Calculated properties

Compound & Symmetry & Functional & Remark & ΔEf [eV atom⁻¹] \\
\hline
Mg4PbP2As2 & P4/mmm & rSCAN & - & -0.35 \\
Pt3AgNi4 & P2/m & r2SCAN meta-GGA & doubtful: it includes the strain energy of another functional's geometry & -0.02 \\